sapphire (aluminum(III) oxide), W interstitial (Wᵢ), charge +1, spin 1/2, about Ci symmetry, nucleus: Al with 6 O at 1.83 to 1.98 Å, 3.69 Å from the atom with the most spin, mean of 2 alike by HSE (remark: the sign means little, as η is near 1) => ²⁷Al nuclear quadrupole coupling constant (NQCC) 3.04 MHz, quadrupolar asymmetry parameter η_Q 0.91